{"formula": "tetragonal RbNaCdSnS₄", "sg": "I4̄, No. 82", "xc": "DFT (LDA)", "formation energy [eV/atom]": -0.91}